{"compound": "amorphous InGaZnO4 of low density (4.75 g/cm³)", "system": "In atom (neighbours O at 2.05, 2.12, 2.13 and 2.42 Å; nearest metal Zn at 2.83 Å; 2.08 Å from the defect) with the most spin in its sphere at an O vacancy (charge +1; the missing O was bonded to 1 In, 1 Ga and 1 Zn; nearest metals Zn at 1.9 Å, In at 2.1 Å, Ga at 2.1 Å, Ga at 3.1 Å and Zn at 3.7 Å)", "method": "HSE06 on r2SCAN geometries", "remark": "a learned potential made the glass; this form is never the stable one in HSE06", "s-orbital spin population in the atom's PAW sphere [electrons]": 0.176, "p contribution to the atom's net spin in its projector augmented-wave (PAW) sphere [electrons]": 0.094, "d contribution to the atomic spin moment inside the PAW sphere [electrons]": 0.004}
{"compound": "dried amorphous SiO2, with strained, exposed Si and 1.4 free OH per nm²", "system": "C atom (bonded to 2 H, C and N; one of 3 alike) of intact adsorbed NEt3, coverage 0.69 per nm²", "method": "PBEsol ΔSCF on r2SCAN+rVV10 geometries", "remark": "not checked against measurements; one small patch, and a learned potential made the glass; the surface is metastable, as it has a lower form", "core-level C 1s binding-energy shift (relative to C bonded to 2 H, N and C in gaseous NEt3) [eV]": 0.95}